Calculated properties

## amorphous SiO2 with 4.1×10¹⁴ OH/cm², (cyclopentadienyl)tris(dimethylamido)hafnium adsorbed on a full inhibitor layer of pivalic acid (bound by tBuCOOH + OH* → C5H9O2* + H2O; 2.8 per nm²), less one molecule per cell,, 1.45 nm² periodic slab, gas held at 10 Pa
transition-state theory on ωB97M-V//r2SCAN+rVV10 results
remark: not checked against measurements; one patch of a glass that a learned potential made; the slab has a lower form; with estimated vibrations
base-10 logarithm of the equilibrium fractional coverage of the intact adsorbate at 250 °C, without reactions: -5.1